formula  space group  system  functional  remark  result
pristine β-Si3N4(0001)  -  surface Si atom (bonded to 3 N, and to Cl of the adsorbate; 0.2 Å below the adsorbate-free surface's top heavy atom; one of 2 alike) beside reacted Cl2 (split into 2 × Cl (on Si)), adsorbate coverage of 0.67 per nm²  r2SCAN on r2SCAN+rVV10 geometries  the surface is metastable, as it has a lower form; other products may be lower  range of the initial-state Si 2p3/2 shifts over the like atoms (highest less lowest) 0.07 eV
RuSi  No. 221  one added atom of indium, in a Si site, the original Si pushed off it  r2SCAN  -  magnetic moment of In 0 μB; relaxation volume 31.9 Å³; shortest In-Ru distance 2.65 Å; shortest In-Si distance 2.75 Å
wurtzite AlN  P63mc  Pd on Al's site, charge -3  PBEsol  from a small supercell, whose images affect the defect strongly; rough, as an atom is too loosely held to be harmonic  on-site force constant of Pd (softest direction) 2.7 eV/Å²; on-site force constant of Pd (intermediate direction) 3.5 eV/Å²; on-site force constant of Pd (stiffest direction) 10.0 eV/Å²
amorphous phase of In-Ga-Zn-O with 2:1:3 cation stoichiometry  -  O atom (bonded to 4 Zn; 2.89 Å from the defect) at an O vacancy holding two H (charge 0; as two H on metals; the missing O was bonded to 1 Ga and 3 Zn; nearest metals Zn at 1.9 Å, Zn at 2.0 Å, Zn at 2.5 Å, Ga at 3.2 Å and Zn at 3.3 Å)  r2SCAN  not checked against measurements; a learned potential made the glass; with the core hole its sign may differ  initial-state O 1s binding-energy shift (relative to its element's mean in the defect-free film) 0.13 eV; initial-state O 1s binding-energy shift (relative to the same atom without the defect) 0.03 eV